Computed values

formula & space group & case & functional & remark & result \\
\hline
Cr3Si-type Mo3Pt & - & Co dopant on a Pt site (CoPt), sublattice concentration 1/8 & PBEsol & - & density of states N(E) averaged over approximately EF ± 0.4 eV 1.024 states/eV per atom; DOS spin polarization near EF -4.16 %; M_tot per cell 1.222 μB; largest on-site spin moment 0.905 μB \\
MnCo5(110) surface & P4/mmm & 6.9 Å thick layer & HSE03 & - & computed band-gap energy 0.0 eV \\
NiCuIn4(101) surface & P4/mmm & 7.1 Å thick layer & r2SCAN & - & mean distance to the closest neighbouring atom 2.662 Å; height difference between the highest and lowest nuclei in the film 5.473 Å; shortest interatomic distance 2.634 Å \\
MgHgS2 & - & (010) surface slab, thickness t ≈ 9 Å (ordered-cell indices), Cd substitution at the outermost Hg sites & PBEsol & - & mean distance to the closest neighbouring atom 2.434 Å; geometric thickness (center to center of the outermost atoms) 7.922 Å; minimum distance d_min from a substitution site to any atom in the rest of the slab 2.369 Å \\
Ag2BiSbSe4 & Imma & - & HSE12s & - & computed smallest valence-to-conduction band gap at the same k-point 1.460 eV \\
tungsten dioxide & Fm-3m & - & PBEsol & - & density of states N(E) averaged over approximately EF ± 0.2 eV 1.407 states/eV per atom; Fermi velocity averaged over the Fermi surface 2.107 10⁵ m/s \\
Mo4S3Se2Te3 & Pm & neutral Mo-site vacancy (VMo) (next to 4 S and 2 Te), pure-element reservoirs, 24-atom supercell & r²SCAN+rVV10 & - & defect formation enthalpy ΔHf 5.0 eV \\
AlNbC2 & R-3m & (11-20) surface, 7.8 Å film & WC & doubtful: it includes the strain energy of another functional's geometry & specific surface energy 3.0 J/m² \\